Computed values

## the gas-phase reaction CF3I → CF2I + F
PBE0-D3(BJ) results
enthalpy of bond dissociation at 298 K: 484.0 kJ/mol
entropy of reaction at 298 K and 1 bar: 159 J/(mol K)

## 3C-SiC [F-43m], Sb on Si's site, charge +1, no free-carrier scattering
PBEsol (partly with r²SCAN force constants) + T-matrix and Boltzmann transport results
remark: the same calculation in r2SCAN missed its lab check on dopants that give free carriers; the defect's scattering is probably a little low; may not be converged in the phonon mesh; from a small supercell, whose images affect the defect strongly
critical defect concentration for a 10% drop in κ_L at 300 K: 1.6e+18 cm^-3
critical defect concentration for a 50% drop in κ_L at 300 K: 5.1e+19 cm^-3